rhombohedral indium tungsten oxide (In6WO12) [R-3] was studied in PBEsol, where its lowest q = 0 optical phonon frequency ν_opt (minus sign if imaginary) equals 87.79 cm-1.
Within PBEsol, tetragonal TaPO5 [P4/nmm] (with the lattice vectors of TaSbO5) is found to have a lowest q = 0 optical phonon frequency ν_opt (minus sign if imaginary) of 78.80 cm-1, a direction-averaged optical dielectric constant of 4.402, a direction-averaged n(0) of 2.098 and a ne − no of 0.070.